Simulation summary

At the BEEF-vdW level, ordered Hf0.5Zr1.5N [Cmmm] shows a density of states within about 0.4 eV of the Fermi energy of 0.497 states/eV per atom.
At the MS2 level, In substituting for Ga in GaAl5 [P-3m1] (1 in 4) shows a density of states within about 0.4 eV of the Fermi energy of 0.407 states/eV per atom.
At the LDA level, ZrTiI5Br [Cm] shows a density of states within about 0.4 eV of the Fermi energy of 0.606 states/eV per atom and a degree of spin polarisation around EF of 44.84 %.
At the WC level, Sn_{In} (next to 4 Ag and 6 Au) in In3Ag2Au3 [C2/m] (1 in 9) shows a density of states within about 0.4 eV of the Fermi energy of 0.299 states/eV per atom.